1. AlN (space group P63mc), (10-10) cleavage through a layer of substitutional Mg on Al sites, wurtzite, 1.62 Mg atoms/nm² (1 per 4 primitive surface cells), charge-neutral supercell, cleaved across an interlayer spacing of 1.79 Å, both faces terminated by Al and N: DFT-r2SCAN (remark: not checked against measurements) change in the rigid work of separation per Mg atom (from the pure crystal's) -1.85 eV, peak traction (in rigid separation) 41.4 GPa, relative change in the peak traction (from the pure crystal's) -7.1 %